DFT results

1. perovskite SrTiO3 with 4 Ca for Sr in 8 formula units, one quasi-random cell, (001) film clamped to the lattice of SrVO3, space group Pm: r2SCAN+rVV10 (remark: not checked against measurements; for one orientation of the dopants) mean strontium–ligand distance 2.654 Å, shortest bond distance involving strontium 2.461 Å, effective number of neighbours coordinating strontium 10.1, maximum atomic displacement of Sr relative to its ideal position 0.12 Å, mean calcium–ligand distance 2.519 Å, shortest bond distance involving calcium 2.309 Å
2. perovskite (BaTiO₃)_8 cell with Ti occupying 1 of the Ba positions and 1 more left vacant, lowest arrangement found, stress-free, space group Pm, pseudocubic axes a ≤ b ≤ c: DFT (PBEsol) (remark: not checked against measurements) lattice constant a 3.848 Å, unit-cell edge length b 3.860 Å, c-axis lattice constant 4.338 Å, volume per formula unit 64.42 Å3, average bond angle at the anions bridging octahedra 160.3 °, max(abs(α − 90°), abs(β − 90°), abs(γ − 90°)) 1.8 °
3. gaseous GaCl2(NSi2H6), name: dichloro(disilylamido)gallium: r2SCAN-D4//ωB97X-D3(BJ) (remark: not checked against measurements) AIE 9.15 eV, EA (vertical) 0.35 eV, adiabatic EA 1.83 eV, vertical detachment energy of the anion 3.16 eV
4. zinc-blende InAs, Ca dopant on an In site: r2SCAN+rVV10 minimum Ca–As interatomic distance in charge state 0 2.78 Å, calcium displacement from the lattice site in the 0 charge state 0.65 Å, minimum Ca–As interatomic distance in charge state -1 2.74 Å, calcium displacement from the lattice site in the -1 charge state 0.24 Å
5. SiClF3 adsorbed on Si-terminated Mo5Si3(110): detailed balance with unit sticking on rev-vdW-DF2 (remark: this method missed its lab check on binding energies) lg(k_des/s⁻¹) at T = 200 °C 13.3, lg(k_des/s⁻¹) at T = 300 °C 13.6, lg(k_des/s⁻¹) at T = 400 °C 13.8
6. Cl occupying the oxygen site in amorphous 1:3:6 In-Ga-Zn oxide, at an O site originally bonded to Ga at 1.82 Å, Ga at 1.83 Å, Zn at 1.98 Å, Fermi level at the conduction band minimum, against ½Cl2 and ½O2: HSE06 (relaxed in HSE06) (remark: a learned potential made the glass; not checked against measurements; one site in one model; the ion has left its site, so it's more like an interstitial near a neutral vacancy) E_form, charge state -1 2.88 eV
7. post-reaction complex of the ligand exchange Rh(CH₂CHCH₂)₃ + BH₃ → RhH(CH₂CHCH₂)₂ + BH₂CH₂CHCH₂ in the gas phase, singlet: ωB97X-D3(BJ) r(Rh–C) of the scissile bond 3.43 Å, MBO of the Rh–C bond that breaks in the reaction 0.00, r(B–H) of the scissile bond 1.36 Å, MBO of the B–H bond that breaks in the reaction 0.60, distance between the Rh and H atoms that become bonded in the reaction 1.75 Å, Mayer bond order (MBO) of the Rh–H bond created during the reaction 0.34
8. initially bare bixbyite Y2O3(111), after adsorbing 4.6 HF per nm², reaction HF(g) → HF(surface, split or whole), 1.94 nm² cell: RPBE//r2SCAN+rVV10 (remark: not checked against measurements; a rebuilt layer, which a real surface needn't reach) mean ΔE_rxn from zero up to this coverage -1.86 eV, average reaction energy from 3.1 per nm² to this coverage -1.59 eV
9. Pt(CO)₃ + CO⁺ product channel in the gas-phase dissociation of Pt(CO)₄⁺: ωB97M-V//ωB97X-D3(BJ) (remark: not checked against measurements) dissociation energy (T = 0 K) 6.55 eV
10. CHCCHCO adsorbate on Rh(111): rev-vdW-DF2 (remark: this method missed its lab check on binding energies) adsorption free energy in the harmonic approximation at 200 °C and 10 Pa -2.60 eV, adsorption free energy in the harmonic approximation at 300 °C and 10 Pa -2.28 eV, adsorption free energy in the harmonic approximation at 400 °C and 10 Pa -1.96 eV
11. oxygen vacancy after NH addition in the near-interface region of an all-amorphous SiO₂-on-InGaZnO₄ stack (model #2), 0.5 Å into the amorphous InGaZnO4 from interface 1: HSE06 hybrid DFT (remark: one site in one model; one charge is only metastable; the glass itself may hold the carrier; the passivant doesn't stay bonded at the defect; includes a wider rearrangement of the stack; an unsure charge correction; this method missed its lab check) Fermi level above the amorphous InGaZnO₄ VBM at which charge states +4 and +3 have equal formation energy -0.37 eV
12. freestanding HfO₂ membrane with (010) faces and 7 cation layers, derived from the monoclinic P21/c polymorph, bare: PBEsol on r2SCAN+rVV10 geometries (remark: not checked against measurements) γ_surf (mean of both faces) 1.50 J m-2, ΔE_tot w.r.t. the bulk P21/c phase 353.6 meV per cation, abs. face-to-face vacuum-level offset 0.00 eV